Crystal	Space group	System	Functional	Remark	Result
Ta4MoWCo2	P4/mmm	+0.75% isotropic strain within the (110) plane	EAM (force field)	-	strain energy 0.662 meV per atom; mean in-plane normal stress in the tension-positive convention 0.893 GPa
wurtzite zinc oxide	P6_3mc	uniaxial strain ε = +0.8% along [1-100]	Tersoff (force field)	-	strain energy 0.298 meV per atom; tension-positive uniaxial stress 0.984 GPa
wurtzite SiGe	P63mc	-2% uniaxial strain along [1-100]	DFT (r2SCAN)	-	strain energy 4.516 meV per atom; tension-positive uniaxial stress -3.407 GPa
Ge3Si2C3	Pm	+2.4% isotropic strain within the (100) plane	MACE-MPA-0 (machine-learned potential)	-	strain energy 7.575 meV per atom; mean in-plane normal stress in the tension-positive convention 3.539 GPa
InGa3Te2Se2	P3m1	-0.8% isotropic strain within the (0001) plane	SevenNet-0+D3(BJ) (machine-learned potential)	-	strain energy 0.819 meV per atom; mean in-plane normal stress in the tension-positive convention -0.596 GPa
BaSrHf2O6	P4/mmm	+3% equibiaxial strain in (110), other strain components zero	PET-OMAD-S (machine-learned potential)	-	strain energy 28.56 meV per atom; mean in-plane normal stress in the tension-positive convention 10.15 GPa
InGa2AlO6	R3	+1% biaxial strain in the (0001) plane	DFT (PBE)	-	strain energy 2.506 meV per atom; mean in-plane normal stress in the tension-positive convention 4.095 GPa
6H-rubidium magnesium fluoride	-	+2.4% isotropic strain within the (0001) plane	PET-OMat-S (machine-learned potential)	-	strain energy 5.646 meV per atom; mean in-plane normal stress in the tension-positive convention 2.487 GPa
CuIn2Sn2	C2/c	uniaxial strain ε = -3% along [010]	MACE-MPA-0 (machine-learned potential)	-	strain energy 2.646 meV per atom; tension-positive uniaxial stress -1.182 GPa
ZB indium phosphide	-	uniaxial strain ε = -2% along [110]	Vashishta (force field)	-	strain energy 2.693 meV per atom; tension-positive uniaxial stress -1.704 GPa
Zn5SSe3Te	Imm2	-1.5% isotropic strain within the (001) plane	DFT (PBEsol)	-	strain energy 2.757 meV per atom; mean in-plane normal stress in the tension-positive convention -1.182 GPa
Fe9Co5Ni2	P4/mmm	-3.6% [100] uniaxial strain, lateral dimensions fixed	PET-OMat-S (machine-learned potential)	-	strain energy 9.478 meV per atom; tension-positive uniaxial stress -7.027 GPa
PtCu	P4mm	-4.5% [100] uniaxial strain, lateral dimensions fixed	DFT-LDA	doubtful	strain energy 37.24 meV per atom
Mg2SSe	R-3m	+1.2% biaxial strain in the (11-20) plane	PET-OMat-S (machine-learned potential)	-	strain energy 2.323 meV per atom; mean in-plane normal stress in the tension-positive convention 1.587 GPa
GeTiO4	P312	-0.5% isotropic strain within the (0001) plane	DFT (r2SCAN)	-	strain energy 0.210 meV per atom; mean in-plane normal stress in the tension-positive convention -0.082 GPa
MgBi	P-6m2	-2% isotropic strain within the (0001) plane	DFT-LDA	doubtful	strain energy 3.059 meV per atom